First-principles data

Cd2Zn3S3Se2 (R3m, rhombohedral) | LDA | compression modulus: 72 GPa
Ga5AlN6 (gallium aluminum nitride) (Cm, monoclinic), neutral vacant Ga site (site 1 of 5), 24-atom supercell, referenced to the pure elements | LDA (remark: doubtful: it includes the strain energy of another functional's geometry) | ΔEf: 8.12 eV